DFT results

Compound, Space group, System, Theory, Average nearest-neighbour interatomic distance [angstrom], min. Te–1NN distance [angstrom], Distance from tellurium to the furthest atom in its first coordination sphere [angstrom]
CdSn5Te6, C2/m, +3% axial strain along [010] at fixed cross-section, DFT (r2SCAN), 3.140, 3.071, 3.247